## gas-phase ligand-exchange reaction AlH(C2H5)2 + SiH4 → AlH2(C2H5) + SiH3CH2CH3
PBE0-D3(BJ)//ωB97X-D3(BJ) results
remark: not checked against measurements
ΔH of reaction at 298 K: -3.6 kJ/mol

## gas-phase protolysis Pt(acac)2 + (CH3)2NNH2 → Pt(CH3N(CH3)NH)(acac) + Hacac, Hacac: acetylacetone (enol), acac: acetylacetonate
r²SCAN-D4//ωB97X-D3(BJ) results
remark: the same calculation in ωB97M-V missed its lab check on transition metals' reaction enthalpies
ΔH of reaction at 298 K: 56.4 kJ/mol

## gas-phase reaction CH3C(CH3)NCHCH2 → CH3C(CH3)N + CH2CH
rev-vdW-DF2//PBE0-D3(BJ) results
remark: not checked against measurements
molar reaction enthalpy at 298 K: 368.0 kJ/mol

## the gas-phase protolysis TiBr2I2 + HI → TiBrI3 + HBr
CCSD(T)//ωB97X-D3(BJ) results
remark: the same calculation in ωB97M-V missed its lab check on transition metals' reaction enthalpies
ΔH of reaction at 298 K: 6.4 kJ/mol